Task: estimate the B3LYP-D4/C-PCM with 12 explicit outer waters result for [Nb(O2)3(H2O)2]− in water (roughly dodecahedral, singlet, ligand bound by 6 O; ligand, in any protonation state: peroxide).
Answer: dav(Nb–O_ligand) 2.009 angstrom, mean niobium–oxygen distance for inner-sphere water ligands 2.220 angstrom, no. of H-bonds donated to outer H₂O 4 and total number of HBs accepted from the outer solvating waters 8